With harmonic transition-state theory on RPBE//rev-vdW-DF2, we obtain for RuCl2(CO)(ads) → RuCl2(ads) + CO(ads) on Ru(0001) a log10(k1/s⁻¹), forward step, T = 200 °C of 12.7, a log10(k1/s⁻¹), forward step, T = 300 °C of 12.7, a log10(k1/s⁻¹), forward step, T = 400 °C of 12.8 and a log10 of the backward rate constant in site⁻¹ s⁻¹ at 300 °C and unit coverages of 6.7. With RPBE + dilute-defect thermodynamics, we obtain for a titanium-on-aluminum antisite (Ti_Al) in Al2Ti [#65] (Wyckoff multiplicity 4, site symmetry m2m, a < b) (remark: not checked against measurements) an apparent defect formation energy at 300 °C, stoichiometric composition of 1.27 eV, an E_f^eff (300 °C, 0.2 at.% excess Al) of 2.34 eV and an E_f^eff (300 °C, 0.2 at.% excess Ti) of 0.19 eV. Calculations on anatase TiO2:Sn (4 Sn_Ti per 8 f.u.) (single SQS, zero stress, space group P2221) with r²SCAN+rVV10 (remark: not checked against measurements) yield an ECoN(Ti) of 6, a largest Ti displacement magnitude u_max from ideal positions of 0.10 Å and a largest O displacement magnitude u_max from ideal positions of 0.15 Å. With ωB97X-D3(BJ), we obtain for the oxidative addition Pt(CH3)2(g) + CH3OH(g) → PtH(CH3O)(CH3)2(g) an atomic charge of Pt in the first reactant from Hirshfeld population analysis of 0.17 e, a R_O–H (reacting bond in reactant 2) of 0.96 Å, a Mayer bond order of the reacting O-H bond in the second reactant of 0.98 and a Hirshfeld (stockholder) charge of oxygen in the second reactant of -0.26 e.